Task: estimate the r²SCAN result for W solute at the Σ5(310)[001] STGB in fcc Cu (solute coverage of one atom per 0.81 nm²) (remark: this method missed its lab check).
Answer: minimum segregation energy over all sites, relative to a substitutional site in bulk Cu (negative if bound) -0.72 eV